Calculated properties

compound & case & functional & remark & result \\
\hline
Si-N bond-breaking reaction in wet etching of silicon nitride (modeled as a Si(NH2)F2-N(SiH3)2 cluster) by aqueous HF2⁻ with NH4⁺ & explicit solvation by 3 extra waters, 1 molar etchant in preassociated form, associative channel & r²SCAN-D4/SMD//B3LYP-D4 & this method missed its lab check & Gibbs energy of the fourth intermediate relative to the separated reactants (adduct, 25 °C) -49.1 kJ/mol; Gibbs energy of the fifth transition state relative to the separated reactants (Si-N breaks, 25 °C) -36.9 kJ/mol; Gibbs energy of the product complex relative to the separated reactants (25 °C) -110.5 kJ/mol \\
aqueous-phase Ge-O bond scission by H3PO4 in the SiGe oxide model cluster Ge(OH)F2-OSiH3 & microsolvated by 3 extra waters, 1 mol/L etchant, associative route & ωB97M-V/C-PCM//B3LYP-D4 & this method missed its lab check & Gibbs energy of the fourth intermediate relative to the separated reactants (adduct, 25 °C) -7.2 kJ/mol; Gibbs energy of the fifth transition state relative to the separated reactants (Ge-O breaks, 25 °C) 4.4 kJ/mol; Gibbs energy of the product complex relative to the separated reactants (25 °C) 5.4 kJ/mol \\
breaking of the Si-O bond of Si(NH2)2(OH)-OSiH3 by HF together with H3PO4 in water (silicon oxynitride cluster model) & explicit solvation by 3 extra waters, 1 molar etchant in preassociated form, associative channel & PBE0-D3(BJ)/SMD//B3LYP-D4 & this method missed its lab check & Gibbs energy of the fourth intermediate relative to the separated reactants (adduct, 25 °C) -68.7 kJ/mol; Gibbs energy of the fifth intermediate relative to the separated reactants (adduct, 25 °C) -59.3 kJ/mol; Gibbs energy of the sixth transition state relative to the separated reactants (Si-O breaks, 25 °C) -33.8 kJ/mol; Gibbs energy of the product complex relative to the separated reactants (25 °C) -74.0 kJ/mol \\